When ordered CdS₀.₂₅Se₀.₅Te₀.₂₅ (Pm) ((010) plane strained biaxially by +2.25%) is calculated with PBE+D4, the computed smallest direct gap is 0.228 eV.
We ran PBEsol on barium lead titanium oxide (Ba₂PbTiO₆) (Fm3̄m) and found that its computed smallest direct gap is 1.227 eV.
When ordered Mg₀.₂₅Cd₀.₂₅Zn₀.₅O (P3m1) is calculated with PBEsol, the computed smallest direct gap is 0.504 eV.
When rock-salt PbSe (Fm-3m) is calculated with GW (G₀W₀@LDA), the computed smallest direct gap is 0.519 eV. In experiments on it, the smallest direct gap is 0.29 eV (rocksalt, 300 K, direct).